DFT results

According to transition-state theory on HSE06-D3(BJ)//r2SCAN+rVV10, the reaction Ru(tmm)(CO)3 → Ru(tmm)(CO)2* + CO (Ru(tmm)(CO)3 = tricarbonyl(trimethylenemethane)ruthenium) at a full inhibitor layer of acetic acid (bound by AcOH + OH* → C2H3O2* + H2O; 3.4 per nm²), less one molecule per cell, on amorphous SiO2 with 4.1×10¹⁴ OH/cm² (supercell area 1.45 nm², p_gas = 10 Pa) (remark: not checked against measurements; one patch of a glass that a learned potential made; the slab has a lower form; with estimated vibrations) has a log10 of the rate constant from the adsorbed state in s⁻¹ at 250 °C of -5.1.